ωB97M(2)//PBE0-D3(BJ) predicts that the gas-phase reaction SiCl2(OiPr)2 → SiCl2(OiPr) + OiPr (remark: not checked against measurements) has a BDE at 298 K of 513.9 kJ mol⁻¹.

PBE0-D3(BJ) predicts that the gas-phase reaction MnCp(CO)2(PEt3) → MnCp(CO)(PEt3) + CO (remark: this method missed its lab check; the functionals disagree widely) has a BDE at 298 K of 197.2 kJ mol⁻¹ and an entropy of reaction at 298 K and 1 bar of 198 J/(mol K).